At the LDA level, cubic CuPtSb (F4̄3m) shows a near-Fermi-level density of states (DOS, window half-width ≈ 0.2 eV) of 0.446 states/eV per atom, an average electron speed at the Fermi level of 9.046 10⁵ m/s, an unscreened plasma energy averaged over polarisation directions of 7.241 eV and a (ρλ)_avg over directions of 8.480 10⁻¹⁶ Ω m².
According to HSE12, tetragonal NbRh₂Hg (I4/mmm) (+2% (001) biaxial strain) has a lowest zone-center optical phonon frequency (negative if imaginary) of 98.53 cm^-1.